Within DD-PBE0 on HSE06 geometries, a Nb–Si defect pair (Nb_Hf–Si_Hf) in baddeleyite-type HfO2 (charge 0, spin 1/2, about C1 symmetry, nucleus: Hf with 7 O at 2.09 to 2.25 Å, 3.44 Å from the atom with the most spin) (remark: hardly checked against measurements for such a metal; the isotropic part lacks core polarization) is found to have an A_iso(¹⁷⁷Hf) of 6.08 MHz and a ¹⁷⁷Hf dipolar HFC A_dip (A∥ = A_iso + 2A_dip) of -0.31 MHz.
An Al–Y defect pair (Al_Zr–Y_Zr) in ordered Hf0.5Zr0.5O2 (Pc, monoclinic) (polar orthorhombic phase, Hf and Zr in alternate (001) planes, charge -1, spin 1/2, about C1 symmetry, nucleus: Hf with 7 O at 2.03 to 2.30 Å, 2.3 Å from the atom with the most spin) was studied in PBEsol on HSE06 geometries (remark: this charge is never the stable one; the isotropic part lacks core polarization), where its A_iso(¹⁷⁷Hf) equals -7.98 MHz and its ¹⁷⁷Hf dipolar HFC A_dip (A∥ = A_iso + 2A_dip) equals -0.15 MHz.
A P–P defect pair (P_Si–P_Si) in hafnon (HfO4Si) (charge -1, spin 1/2, about C1 symmetry, nucleus: Hf with 8 O at 2.11 to 2.34 Å, 3.78 Å from the atom with the most spin) was studied in hybrid DFT (HSE06) (remark: this charge is never the stable one; the isotropic part lacks core polarization), where its A_iso(¹⁷⁷Hf) equals 13.5 MHz and its ¹⁷⁷Hf dipolar HFC A_dip (A∥ = A_iso + 2A_dip) equals 1.12 MHz.